* AgGa0.9In0.1Te2 (space group I-42d), disordered solid solution: r2SCAN+rVV10 cell volume per atom 30.5 Å³/atom
* CuMnFeS4 (space group P4_122), (100) surface plane, terminated by a half-occupied layer of S, with a half-occupied layer of Mn, a half-occupied layer of S and Cu2MnFeS4 beneath: DFT (r2SCAN) WF 5.44 eV
* AuAlTe2 (space group P4_2/m), iodine incorporated on the tellurium sublattice (ITe): r2SCAN+rVV10 with HSE06 band edges ZPL for capture of a valence-band hole (initial charge state -1) 1.24 eV, reorganization energy for hole capture by the q = -1 defect 0.36 eV, ⟨ħω⟩ (h⁺ capture, initial q = -1) 19 meV, classical barrier height Eb for nonradiative h⁺ capture at q = -1 0.55 eV, PL band maximum ħω_max for radiative capture of a VBM hole in charge state -1 0.88 eV, FWHM at 300 K of the luminescence from hole capture by a centre of charge -1 0.33 eV
* Zn(TFSI)2 (space group P2_1/c), (001) surface plane, terminated by F (out of NOF), with F, CF, NO (out of NOF), S, OF, S, O, C, O, ZnF4, O, C, O, S, OF, S and NOF beneath, from the bulk band edges: hybrid DFT (HSE06) electron affinity (EA) 1.32 eV